Benchmark for orthoferrite TmFeO3

Longitudinal speed of sound: calculated: r2SCAN+U 6.27 km/s | expt.: 6.2 km/s (from domain-wall velocity anomaly)
Density: calculated: HSE06 8.3 g/cm³; r²SCAN 8.32 g/cm³; r2SCAN+U+rVV10 8.34 g/cm³; r2SCAN+U 8.27 g/cm³ | expt.: 8.15 g/cm³ (orthorhombic perovskite); 8.155 g/cm³ (single crystal, X-ray density, X-ray diffraction)